Computed values

Crystal, Symmetry, Functional, Shear modulus (Hill average) [GPa], Young's modulus (Hill average) [GPa], Poisson's ratio (Hill average)
N2OSe3, "Cc, no. 9", rVV10, 7.32, 19.22, 0.314